Simulation summary

## triclinic C6H8F4Hg2N2 (space group P-1)
r2SCAN+D3(BJ) results
formation energy from the elements: -0.52 eV/atom

## rhombohedral CaZrNi2Sb2 (space group R3m)
SevenNet-0 (machine-learned potential) results
formation energy from the elements: -0.74 eV/atom

## cubic AgPd2Zn (space group Fm-3m)
PBEsol results
formation energy from the elements: -0.30 eV/atom

## tetragonal Zr8Ni (space group I4/mmm)
MACE-MPA-0 (machine-learned potential) results
formation energy from the elements: 0.00 eV/atom

## monoclinic Pd6Pt (space group C2/m)
MACE-MPA-0 (machine-learned potential) results
formation energy from the elements: -0.01 eV/atom

## tetragonal InPtAu6 (space group I4/mmm)
MACE-MPA-0 (machine-learned potential) results
formation energy from the elements: -0.09 eV/atom

## tetragonal Zr2Ir3CuSi4 (space group P-4m2)
PBEsol results
formation energy from the elements: -0.82 eV/atom

## orthorhombic SrCaAuN (space group Cmcm)
optB88-vdW results
remark: doubtful: it includes the strain energy of another functional's geometry
formation energy from the elements: -0.96 eV/atom